{"formula": "SrNi2As2O8 (0001) surface", "sg": "R-3, No. 148", "xc": "r2SCAN+U", "ionization energy [eV]": 5.78}
{"formula": "In2S3", "sg": "R-3m", "case": "(0001) surface", "xc": "r2SCAN+rVV10", "ionization energy [eV]": 7.11}
{"formula": "Cd4ZnTe5", "sg": "I-4", "case": "(120) surface", "xc": "r2SCAN+rVV10", "ionization energy [eV]": 5.49}
{"formula": "Tl2MgSnS4", "sg": "I-42m", "case": "(110) surface", "xc": "DFT (r2SCAN)", "ionization energy [eV]": 5.06}
{"formula": "ZrSn4O10", "sg": "P-1", "case": "(112) surface", "xc": "DFT (r2SCAN)", "ionization energy [eV]": 7.71}
{"formula": "GaHo3O6 (110) surface", "sg": "Cmc21, No. 36", "xc": "DFT (r2SCAN)", "remark": "4f levels left out", "ionization energy [eV]": 5.68}
{"formula": "Ga2Mn2Se5 (0001) surface", "sg": "P-3m1, No. 164", "xc": "r2SCAN+rVV10", "ionization energy [eV]": 4.41}
{"formula": "AlGaZnO4 (100) surface", "sg": "Cmcm, No. 63", "xc": "DFT (r2SCAN)", "ionization energy [eV]": 6.73}
{"formula": "InY3O6 (111) surface", "sg": "Ia-3, No. 206", "xc": "DFT (r2SCAN)", "ionization energy [eV]": 5.82}
{"formula": "beta-Ga2Se3", "sg": "Cc", "case": "(010) surface", "xc": "DFT (r2SCAN)", "ionization energy [eV]": 5.66}
{"formula": "Ga2Zn2O5 (11-20) surface", "sg": "R3m, No. 160", "xc": "DFT (r2SCAN)", "ionization energy [eV]": 6.35}
{"formula": "ZnAlAsS", "sg": "Pmn21", "case": "(010) surface", "xc": "r2SCAN+rVV10", "ionization energy [eV]": 5.28}
{"formula": "HfHgLi2F8 (110) surface", "sg": "I-4, No. 82", "xc": "DFT (r2SCAN)", "ionization energy [eV]": 8.80}
{"formula": "Al2Si4O12 (001) surface", "sg": "P-1, No. 2", "xc": "r2SCAN+rVV10", "ionization energy [eV]": 7.50}
{"formula": "Li2ZrN2", "sg": "P-3m1", "case": "(0001) surface", "xc": "DFT (LDA)", "ionization energy [eV]": 2.64}
{"formula": "Ga2SrB2O7 (110) surface", "sg": "Cmcm, No. 63", "xc": "DFT (r2SCAN)", "ionization energy [eV]": 6.58}
{"formula": "Bi2Cs3I6Cl3 (0001) surface", "sg": "P-3m1, No. 164", "xc": "r2SCAN+rVV10", "ionization energy [eV]": 6.27}
{"formula": "SnCaN2 (100) surface", "sg": "Pna21, No. 33", "xc": "r2SCAN+rVV10", "ionization energy [eV]": 3.90}
{"formula": "PtNa2H2F8 (100) surface", "sg": "C2/m, No. 12", "xc": "DFT (r2SCAN)", "ionization energy [eV]": 7.71}
{"formula": "K3GaTe3", "sg": "P21/c", "case": "(100) surface", "xc": "r2SCAN+rVV10", "ionization energy [eV]": 4.15}
{"formula": "Ca3Bi2O", "sg": "Pbam", "case": "(011) surface", "xc": "DFT (r2SCAN)", "ionization energy [eV]": 3.04}
{"formula": "ilmenite-type SnTiO3 (0001) surface", "xc": "r2SCAN+rVV10", "ionization energy [eV]": 4.93}
{"formula": "BiNaTe2 (10-14) surface", "sg": "R-3m, No. 166", "xc": "DFT (r2SCAN)", "ionization energy [eV]": 5.02}
{"formula": "Rb2CrO4 (rubidium chromate)", "sg": "Pnma, No. 62", "case": "(001) facet, spin-restricted", "xc": "r2SCAN+rVV10", "ionization energy [eV]": 5.50}
{"formula": "InNaS2 (010) surface", "sg": "Pna21, No. 33", "xc": "DFT (r2SCAN)", "ionization energy [eV]": 6.10}
{"formula": "AlGd3O6 (110) surface", "sg": "Cmc21, No. 36", "xc": "DFT (r2SCAN)", "ionization energy [eV]": 5.11}
{"formula": "stannite-type FeCu2GeSe4 (001) surface", "xc": "DFT (r2SCAN)", "ionization energy [eV]": 5.15}
{"formula": "Al2Si2O7", "sg": "C2/c", "case": "(11-1) surface", "xc": "r2SCAN+rVV10", "ionization energy [eV]": 8.34}
{"formula": "zinc-blende mercuric selenide (100) surface", "sg": "F-43m, No. 216", "expt.": "HgSe (F-43m): ionisation energy 5.8 eV (photoelectric threshold)", "xc": "r2SCAN+rVV10", "ionization energy [eV]": 5.53}
{"formula": "AuSrAs (11-24) surface", "sg": "P63/mmc, No. 194", "xc": "DFT (r2SCAN)", "ionization energy [eV]": 3.62}
{"formula": "LiCdVO4 (lithium cadmium vanadate)", "sg": "Cmcm, No. 63", "case": "(010) facet", "xc": "r2SCAN+U", "ionization energy [eV]": 7.67}
{"formula": "Al2MgAs2 (10-14) surface", "sg": "R-3m, No. 166", "xc": "DFT (r2SCAN)", "ionization energy [eV]": 3.91}